Compound & Space group & Case & Functional & Volume [Å³ per atom] \\
\hline
trigonal RbHgTlCl6 & P312 & - & HSE06 & 33.3 \\
tetragonal Mn6ZnSnN2 & P4/mmm & +2% uniaxial strain along [100] & PBEsol & 10.9 \\